Computed values

With PBEsol against the same structure relaxed again, we obtain for ZrMnAl (space group Imma, orthorhombic) (compare: structure) a relative energy ΔE_PBEsol referenced to the lower-energy structure reported for the trial of 19 meV atom⁻¹.
Calculations on Nb2O5 (space group Pnma) (compare: structure) with PBEsol against the same structure relaxed again yield a relative energy ΔE_PBEsol referenced to the lower-energy structure reported for the trial of 32 meV atom⁻¹.
Calculations on copper(II) selenide (space group P6_3mc, hexagonal) (compare: structure) with PBEsol against the same structure relaxed again yield a relative energy ΔE_PBEsol referenced to the lower-energy structure reported for the trial of 40 meV atom⁻¹.